Simulation summary

Q: What does r2SCAN shifted to the HSE06 gap give for BiBS₃O₁₂ [No. 15]?
A: The refractive index at long wavelengths is 1.69, the electronic permittivity is 2.84, the refractive index at 589 nm is 1.70, the birefringence at long wavelengths is 0.029, the birefringence at 589 nm is 0.030 and the Abbe number is 55.

Task: estimate the r2SCAN+rVV10 result for Rb5GdO4 [Pmmn].
Answer: magnetisation 0.33 T

Q: What does r2SCAN give for CaBi₂NbO₈ [No. 65]?
A: The states at the Fermi level per eV per atom of its element (Ca 3d) is 0.019, the states at the Fermi level per eV per atom of its element (Bi 6s) is 0.24, the states at the Fermi level per eV per atom of its element (Bi 6p) is 0.009, the states at the Fermi level per eV per atom of its element (Nb 4d) is 0.11 and the states at the Fermi level per eV per atom of its element (O 2p) is 0.13.

Task: estimate the r2SCAN result for Ca₄NiGa₃ [No. 25].
Answer: absorption of a small sphere in water (400 to 700 nm) 29 μm²/μm³ and absorption of a small sphere in water (700 to 1350 nm) 6.5 μm²/μm³